Relaxed structures from a DFT study of N on C's site next to interstitial N in SiC (P63mc); 4H polytype

They can include metastable forms, forms that only their symmetry keeps from distorting, and reference structures, such as a clean host or a free molecule. Many lattices were held, and may come from another functional. Learned potentials proposed many of the starting structures, and made any amorphous part.

A supercell with the defect (47 C, 2 N and 48 Si atoms, charge +1, net moment 1 μB), relaxed in r2SCAN:
97
Lattice="9.2337 5.3311 0 -9.2337 5.3311 0 0 5.3311 10.0772" pbc="T T T"
Si -1.538 2.649 -0.001
Si 1.58 2.628 0.006
Si -6.148 5.316 0.004
Si 3.071 5.315 0.004
Si 4.576 7.958 0.006
Si -3.189 5.168 0.105
Si 0.112 5.17 0.107
C -1.539 7.967 1.806
C 1.553 2.649 1.901
C -1.539 2.662 1.893
C -6.156 5.318 1.896
C 3.078 5.318 1.896
C 6.154 5.333 1.883
C -4.611 7.993 1.882
C 1.533 7.992 1.881
C 4.603 7.981 1.901
C 0.002 10.664 1.883
C -3.121 5.287 1.962
C 0.044 5.286 1.963
Si 0.006 1.775 2.517
Si -1.538 4.435 2.529
Si 4.62 4.439 2.514
Si -6.146 7.093 2.524
Si -3.082 7.093 2.496
Si 0.007 7.093 2.497
Si 3.07 7.094 2.524
Si 6.152 7.107 2.517
Si -1.538 9.766 2.491
Si 1.537 9.769 2.514
Si -4.647 4.415 2.565
Si 1.571 4.414 2.565
C 1.556 4.435 4.446
C -1.538 4.466 4.413
C -6.15 7.105 4.419
C -3.073 7.117 4.397
C -0.002 7.117 4.397
C 3.075 7.105 4.419
C 6.163 7.118 4.422
C -4.614 9.777 4.407
C -1.538 9.768 4.387
C 1.539 9.777 4.407
C 4.603 9.766 4.445
C -0.004 12.449 4.421
Si -3.088 5.348 5.024
Si 0.011 5.349 5.024
Si -7.685 7.995 5.044
Si -4.613 8.003 5.031
Si -1.538 8.001 5.03
Si 1.537 8.003 5.032
Si 4.609 7.995 5.044
Si 7.696 8.041 4.956
Si -3.077 10.657 5.013
Si 0.001 10.656 5.013
Si 3.088 5.333 5.051
Si 3.069 10.665 5.05
N 7.695 8.1 6.796
C -0.004 5.353 6.911
C -4.618 8.012 6.919
C -1.539 8.012 6.924
C 1.539 8.013 6.919
C 4.637 7.998 6.933
C -6.141 10.673 6.937
C -3.058 10.691 6.907
C -0.022 10.69 6.907
C 3.062 10.674 6.936
C 6.158 10.684 6.911
C 1.518 13.328 6.933
Si -1.54 11.668 7.365
Si 6.127 8.938 7.54
Si 0.027 14.268 7.539
Si -1.54 6.244 7.556
Si 1.553 6.238 7.557
Si -6.157 8.895 7.562
Si -3.074 8.898 7.565
Si -0.007 8.898 7.565
Si 3.077 8.896 7.563
Si -4.595 11.554 7.574
Si 1.515 11.553 7.574
Si 4.601 11.568 7.557
N -1.539 12.192 8.948
C -1.539 6.227 9.448
C 1.576 6.219 9.448
C 6.125 8.981 9.422
C 4.579 11.548 9.449
C 0.031 14.313 9.421
C -3.125 8.794 9.458
C 0.045 8.795 9.459
C -6.167 8.875 9.454
C 3.089 8.875 9.454
C -4.587 11.533 9.469
C 1.508 11.534 9.468
C -1.539 11.056 9.743
Si -1.539 13.548 10.001
Si 0.027 5.388 10.071
Si 6.13 10.718 10.071
Si -4.598 13.326 10.072
Si 1.521 13.326 10.072

A supercell with the defect (47 C, 2 N and 48 Si atoms, charge +1, net moment 1 μB), relaxed in HSE06:
97
Lattice="9.2337 5.3311 0 -9.2337 5.3311 0 0 5.3311 10.0772" pbc="T T T"
Si -1.538 2.65 -0.001
Si 1.58 2.628 0.006
Si -6.148 5.316 0.004
Si 3.07 5.315 0.004
Si 4.576 7.958 0.006
Si -3.19 5.168 0.105
Si 0.112 5.17 0.106
C -1.538 7.967 1.807
C 1.553 2.649 1.902
C -1.539 2.662 1.894
C -6.156 5.318 1.896
C 3.078 5.318 1.896
C 6.154 5.333 1.883
C -4.611 7.993 1.882
C 1.533 7.992 1.881
C 4.603 7.98 1.902
C 0.002 10.664 1.883
C -3.121 5.287 1.963
C 0.044 5.287 1.964
Si 0.005 1.775 2.517
Si -1.538 4.434 2.529
Si 4.62 4.438 2.514
Si -6.146 7.093 2.523
Si -3.082 7.093 2.497
Si 0.007 7.093 2.497
Si 3.07 7.093 2.524
Si 6.152 7.107 2.518
Si -1.538 9.765 2.491
Si 1.537 9.769 2.514
Si -4.647 4.414 2.565
Si 1.571 4.414 2.566
C 1.556 4.435 4.447
C -1.538 4.466 4.413
C -6.15 7.105 4.419
C -3.073 7.118 4.397
C -0.002 7.118 4.397
C 3.075 7.105 4.419
C 6.162 7.118 4.422
C -4.615 9.777 4.407
C -1.538 9.768 4.387
C 1.539 9.777 4.407
C 4.603 9.766 4.446
C -0.004 12.449 4.422
Si -3.088 5.348 5.023
Si 0.011 5.349 5.024
Si -7.685 7.994 5.044
Si -4.613 8.003 5.031
Si -1.538 8.001 5.03
Si 1.537 8.003 5.031
Si 4.609 7.994 5.044
Si 7.696 8.041 4.957
Si -3.077 10.656 5.012
Si 0.001 10.656 5.012
Si 3.088 5.333 5.051
Si 3.069 10.664 5.05
N 7.695 8.1 6.798
C -0.004 5.352 6.911
C -4.618 8.013 6.919
C -1.539 8.013 6.924
C 1.538 8.013 6.919
C 4.638 7.997 6.934
C -6.142 10.673 6.937
C -3.058 10.692 6.907
C -0.021 10.691 6.906
C 3.063 10.674 6.937
C 6.159 10.683 6.911
C 1.517 13.328 6.933
Si -1.54 11.67 7.364
Si 6.13 8.936 7.54
Si 0.024 14.267 7.539
Si -1.54 6.244 7.556
Si 1.552 6.237 7.557
Si -6.158 8.895 7.562
Si -3.074 8.898 7.565
Si -0.007 8.899 7.566
Si 3.078 8.896 7.562
Si -4.596 11.553 7.574
Si 1.515 11.553 7.574
Si 4.602 11.568 7.557
N -1.539 12.193 8.95
C -1.539 6.227 9.448
C 1.577 6.219 9.448
C 6.125 8.982 9.422
C 4.579 11.548 9.449
C 0.032 14.313 9.421
C -3.125 8.794 9.458
C 0.046 8.795 9.459
C -6.167 8.875 9.454
C 3.089 8.875 9.454
C -4.587 11.534 9.468
C 1.508 11.534 9.468
C -1.539 11.06 9.738
Si -1.538 13.55 10.002
Si 0.027 5.389 10.07
Si 6.13 10.719 10.071
Si -4.598 13.327 10.071
Si 1.521 13.327 10.071

A supercell with the defect (47 C, 2 N and 48 Si atoms, charge +1, net moment 1 μB), relaxed in PBEsol:
97
Lattice="9.2337 5.3311 0 -9.2337 5.3311 0 0 5.3311 10.0772" pbc="T T T"
Si 1.582 2.628 0.007
Si -1.538 2.65 -0.001
Si -6.147 5.315 0.004
Si 3.069 5.314 0.004
Si 4.574 7.957 0.007
Si -3.193 5.167 0.103
Si 0.116 5.17 0.106
C -1.538 7.966 1.81
C 1.553 2.649 1.902
C -1.539 2.662 1.893
C -6.155 5.318 1.895
C 3.077 5.318 1.895
C 6.154 5.333 1.884
C -4.611 7.993 1.882
C 1.534 7.993 1.881
C 4.603 7.98 1.902
C 0.002 10.664 1.884
C -3.12 5.289 1.963
C 0.044 5.288 1.966
Si 0.005 1.775 2.518
Si -1.538 4.436 2.527
Si 4.62 4.438 2.514
Si -6.145 7.093 2.524
Si -3.082 7.094 2.498
Si 0.007 7.093 2.498
Si 3.069 7.093 2.524
Si 6.152 7.107 2.518
Si -1.538 9.765 2.492
Si 1.537 9.769 2.514
Si -4.648 4.414 2.566
Si 1.573 4.413 2.567
C 1.556 4.435 4.448
C -1.537 4.47 4.411
C -6.149 7.105 4.418
C -3.073 7.118 4.396
C -0.001 7.118 4.397
C 3.075 7.104 4.419
C 6.162 7.118 4.423
C -4.615 9.777 4.406
C -1.538 9.768 4.387
C 1.541 9.776 4.406
C 4.603 9.766 4.446
C -0.003 12.448 4.422
Si -3.088 5.349 5.024
Si 0.012 5.349 5.025
Si -7.684 7.994 5.045
Si -4.613 8.003 5.032
Si -1.538 8 5.031
Si 1.537 8.003 5.032
Si 4.609 7.994 5.044
Si 7.697 8.042 4.952
Si -3.078 10.656 5.011
Si 0.001 10.655 5.012
Si 3.088 5.333 5.052
Si 3.069 10.665 5.051
N 7.695 8.104 6.796
C -0.004 5.353 6.912
C -4.618 8.012 6.919
C -1.54 8.012 6.924
C 1.538 8.013 6.92
C 4.637 7.997 6.934
C -6.142 10.673 6.937
C -3.061 10.688 6.906
C -0.02 10.688 6.906
C 3.062 10.673 6.937
C 6.158 10.683 6.911
C 1.518 13.327 6.933
Si -1.54 11.665 7.356
Si 6.131 8.934 7.541
Si 0.023 14.264 7.539
Si -1.54 6.243 7.556
Si 1.551 6.237 7.557
Si -6.158 8.895 7.562
Si -3.074 8.898 7.565
Si -0.008 8.899 7.566
Si 3.077 8.896 7.562
Si -4.596 11.554 7.574
Si 1.515 11.553 7.573
Si 4.601 11.567 7.557
N -1.541 12.196 8.949
C -1.539 6.227 9.448
C 1.579 6.219 9.447
C 6.122 8.982 9.424
C 4.576 11.547 9.448
C 0.035 14.314 9.422
C -3.125 8.79 9.456
C 0.045 8.793 9.458
C -6.167 8.875 9.453
C 3.089 8.875 9.454
C -4.587 11.535 9.467
C 1.508 11.536 9.467
C -1.539 11.059 9.73
Si -1.538 13.558 10.013
Si 0.028 5.391 10.071
Si 6.13 10.722 10.072
Si -4.597 13.326 10.071
Si 1.521 13.326 10.07

A supercell with the defect (47 C, 2 N and 48 Si atoms, charge +1, net moment 1 μB), relaxed in RPBE:
97
Lattice="9.2337 5.3311 0 -9.2337 5.3311 0 0 5.3311 10.0772" pbc="T T T"
Si 1.582 2.627 0.007
Si -6.147 5.315 0.004
Si 3.069 5.315 0.004
Si 4.574 7.957 0.007
Si -3.195 5.167 0.105
Si 0.117 5.169 0.107
C -1.538 7.967 1.811
C 1.553 2.649 1.902
C -1.539 2.663 1.893
C -6.156 5.318 1.895
C 3.078 5.318 1.895
C 6.154 5.333 1.884
C -4.611 7.993 1.882
C 1.534 7.993 1.881
C 4.602 7.981 1.902
C 0.001 10.664 1.884
C -3.121 5.289 1.965
C 0.045 5.288 1.966
Si 0.006 1.775 2.517
Si -1.538 4.436 2.527
Si 4.62 4.439 2.514
Si -6.145 7.093 2.524
Si -3.082 7.094 2.498
Si 0.007 7.094 2.499
Si 3.069 7.093 2.524
Si 6.152 7.107 2.518
Si -1.538 9.765 2.492
Si 1.537 9.769 2.514
Si -4.648 4.414 2.566
Si 1.573 4.413 2.567
C 1.556 4.435 4.448
C -1.538 4.47 4.411
C -6.149 7.105 4.418
C -3.073 7.119 4.397
C -0.002 7.119 4.397
C 3.075 7.104 4.419
C 6.162 7.118 4.421
C -4.615 9.777 4.406
C -1.538 9.768 4.386
C 1.541 9.776 4.406
C 4.603 9.766 4.446
C -0.002 12.448 4.421
Si 7.696 8.042 4.949
Si -3.088 5.349 5.024
Si 0.012 5.349 5.024
Si -7.684 7.994 5.044
Si -4.613 8.003 5.031
Si -1.538 8.001 5.031
Si 1.537 8.003 5.032
Si 4.609 7.994 5.044
Si -3.078 10.656 5.011
Si 0.001 10.655 5.011
Si 3.089 5.333 5.052
Si 3.069 10.665 5.051
N 7.695 8.105 6.794
C -0.004 5.353 6.911
C -4.618 8.012 6.919
C -1.54 8.012 6.924
C 1.538 8.013 6.919
C 4.637 7.997 6.934
C -6.141 10.673 6.937
C -3.061 10.688 6.905
C -0.02 10.687 6.905
C 3.062 10.673 6.937
C 6.158 10.684 6.911
C 1.518 13.327 6.933
Si -1.54 11.663 7.356
Si 6.129 8.935 7.541
Si 0.025 14.266 7.54
Si -1.54 6.243 7.556
Si 1.552 6.238 7.557
Si -6.158 8.895 7.562
Si -3.074 8.898 7.564
Si -0.007 8.899 7.565
Si 3.077 8.895 7.562
Si -4.596 11.554 7.574
Si 1.515 11.552 7.574
Si 4.601 11.568 7.557
N -1.54 12.196 8.949
C -1.539 6.226 9.448
C 1.579 6.218 9.447
C 6.122 8.982 9.424
C 4.577 11.547 9.448
C 0.035 14.314 9.423
C -3.126 8.79 9.456
C 0.046 8.792 9.457
C -6.167 8.875 9.453
C 3.089 8.875 9.454
C -4.587 11.535 9.467
C 1.508 11.536 9.467
C -1.539 11.053 9.736
Si -1.538 13.557 10.012
Si 0.028 5.391 10.072
Si -1.538 7.981 10.076
Si 6.129 10.722 10.072
Si -4.598 13.326 10.071
Si 1.522 13.326 10.071
